DFT results

## BeZnTe<sub>2</sub> (space group P-4m2, tetragonal), uniaxial [001] strain of -0.75%
r2SCAN meta-GGA results
energy relative to the unstrained cell: 0.106 meV/atom
uniaxial stress, positive in tension: -0.397 GPa